Computed values

## AlAsO4 in I-4, on the lattice of AlPO4
HSE06@PBE results
calculated band gap Eg: 6.42 eV

## triclinic Al5InAs3P3 in P1, +3.6% uniaxial strain along [100]
PBE0@PBE results
calculated band gap Eg: 2.63 eV

## orthorhombic ordered TiSe0.5S0.5 in Pmc21
DFT (PBEsol) results
calculated band gap Eg: 0.00 eV

## α-NaS in P-62m, -1% biaxial strain in the (0001) plane
HSE06@PBE results
calculated band gap Eg: 1.86 eV